Computed values

| Compound | Space group | Case | Functional | Remark | Result |
|---|---|---|---|---|---|
| AgTi4 | I4/mmm | +3% [100]/[001] shear strain | EAM (force field) | - | energy relative to the unstrained cell 2.591 meV/atom; shear stress 1.532 GPa |
| PtS | P42/m | uniaxial strain ∥ [110]: -4.5% | PET-MAD-S 1.6 (machine-learned potential) | - | energy relative to the unstrained cell 15.74 meV/atom; uniaxial stress, positive in tension -6.382 GPa |
| Cd2HgMgSe4 | I-42m | -2.4% equibiaxial strain in (001) | OFR2 | - | energy relative to the unstrained cell 4.719 meV/atom; mean in-plane stress, positive in tension -1.045 GPa |
| 3C-CSi | - | +1% equibiaxial strain in (110) | PBEsol+D3 | - | energy relative to the unstrained cell 3.648 meV/atom; mean in-plane stress, positive in tension 5.506 GPa |
| alpha′-Ag3In | Pm-3m | +1% uniaxial strain along [111], other dimensions held | GGA-PBEsol | doubtful: the k-mesh, or the interpolation on it, may be too coarse | energy relative to the unstrained cell 0.524 meV/atom; uniaxial stress, positive in tension 1.135 GPa |
| At2CsFr | P4/mmm | (001)-plane biaxial strain: +1.6%, cell clamped out of plane | r²SCAN | - | energy relative to the unstrained cell 2.233 meV/atom; mean in-plane stress, positive in tension 0.400 GPa |
| AsB4PSb2 | R3m | uniaxial strain ∥ [11-20]: +0.5% | GGA-PBEsol | - | energy relative to the unstrained cell 0.293 meV/atom; uniaxial stress, positive in tension 1.236 GPa |
| CaPtN | P42/mmc | +3% biaxial strain in the (110) plane | PET-MAD-S 1.6 (machine-learned potential) | - | energy relative to the unstrained cell 8.677 meV/atom; mean in-plane stress, positive in tension 2.556 GPa |
| 1T-Se2V | - | +1.5% [1-100]/[11-20] shear strain | LDA | doubtful | energy relative to the unstrained cell 0.831 meV/atom; shear stress 0.962 GPa |
| Zr2TaNbO8F2 | P2 | +2.25% biaxial strain in the (001) plane | PET-OMAD-S (machine-learned potential) | - | energy relative to the unstrained cell 12.09 meV/atom; mean in-plane stress, positive in tension 6.263 GPa |
| alpha-Sn | Fd-3m | +2.25% shear strain between [110] and [001] | GFN1-xTB (tight binding) | - | energy relative to the unstrained cell 1.675 meV/atom; shear stress 0.642 GPa |
| AlBaGaSe4 | Ama2 | uniaxial strain ∥ [001]: +3% | GGA-PBEsol | - | energy relative to the unstrained cell 5.417 meV/atom; uniaxial stress, positive in tension 2.084 GPa |